{"compound": "monoclinic HfO2", "system": "nitrogen-fluorine pair (N_O–F_i), charge -1, spin 1/2, on the O site with 3 Hf at a mean 2.08 Å, about C1 symmetry, nucleus: O with 4 Hf at 2.12 to 2.29 Å, 2.65 Å from the atom with the most spin", "method": "PBEsol on HSE06 geometries", "remark": "this charge is never the stable one", "¹⁷O A_iso [MHz]": -11.7, "oxygen-17 anisotropic hyperfine constant b, defined by A∥ = a + 2b [MHz]": -4.25, "nuclear quadrupole coupling constant of ¹⁷O [MHz]": -0.87, "net spin within the atom's Voronoi cell [electrons]": 0.026}
{"compound": "α-quartz SiO2", "space_group": "No. 154", "system": "aluminum-fluorine pair (Al_Si–F_i), charge +1, spin 1/2, about C1 symmetry, nucleus: O with 1 Si at 1.62 Å and 1 Al at 1.69 Å, 2.63 Å from the atom with the most spin", "method": "r2SCAN on HSE06 geometries", "remark": "a lower, rearranged state exists; HSE06, which gave the structure, may spread the hole too far; in a test radical the isotropic part was over 25% off the all-electron value", "¹⁷O A_iso [MHz]": -26.9, "oxygen-17 anisotropic hyperfine constant b, defined by A∥ = a + 2b [MHz]": -40.1}